First-principles data

| formula | symmetry | functional | result |
|---|---|---|---|
| Y2PdPt3Al2 intermetallic | P3m1, #156 | r2SCAN | plasma energy 4.6 eV; root mean square Fermi speed 0.56 ×10⁶ m/s; coupling weighted logarithmic mean phonon energy 13 meV; coupling weighted root mean square phonon energy 18 meV; lambda times mean square phonon energy 110 meV²; phonon energy below which half of lambda lies 14 meV |
| Nb3B3C | Cmcm, #63 | r2SCAN | plasma energy 4.1 eV; root mean square Fermi speed 0.55 ×10⁶ m/s; states of both spins at Fermi level 0.22 per eV per atom; electron phonon coupling lambda 0.54; transport electron phonon coupling 0.67; phonon energy below which half of the transport coupling lies 21 meV |
| scandium nickel silicide Sc3Ni4Si4 | Immm, #71 | r2SCAN | plasma energy 2.8 eV; root mean square Fermi speed 0.32 ×10⁶ m/s; states of both spins at Fermi level 0.41 per eV per atom; electron phonon coupling lambda 0.26; transport electron phonon coupling 0.25; phonon energy below which half of the transport coupling lies 23 meV |
| LaPtGa6 | P4/mmm | r2SCAN | plasma energy (a) 5.2 eV; plasma energy (c) 3.7 eV |